DFT results

compound, symmetry, case, theory, remark, result
C15 CaAl2, Fd-3m, "neutral Al-on-Ca antisite, 24-atom cell, Al-rich", PBEsol+D3(BJ), doubtful: it includes the strain energy of another functional's geometry, formation energy 0.96 eV
CuPt-ordered GaAlAs2, R3m, "(11-20) surface, 8.0 Å film", PBE, -, ionization potential 5.14 eV
Co₃Ag, "Pm3̄m, #221", -, PBE, -, density 9.354 g/cm³; mean distance to the nearest neighbour 2.614 Å; lattice constant a 3.697 Å; mean distance from Ag to its 12 nearest neighbours 2.614 Å; mean distance from Co to its 12 nearest neighbours 2.614 Å
zinc phosphide, "Ia3̄, #206", "Sn-on-P substitution (site 1 of 2), 1 in every 16 substituted", PBEsol, -, substitution energy 1.56 eV
Pt₂SSe₂Te, "Pm, #6", "neutral H in an interstitial position, 24-atom supercell", rev-vdW-DF2, -, density of states within about 0.4 eV of the Fermi level 0.313 states/eV per atom
ordered In₀.₇₅Al₀.₂₅N, "P3m1, #156", "C-on-N substitution (site 3 of 4), 25% C substitution", RPBE+D3, doubtful, net spin moment of the cell 0.210 μB; largest spin moment on one atom 0.063 μB
TiGeSi, F222, "(110) surface, 8.4 Å film", LDA, doubtful: it includes the strain energy of another functional's geometry, surface energy 2.20 J/m2
Sc6Ga2BAl3N12, P31m, -, PBEsol, -, theoretical band gap 2.26 eV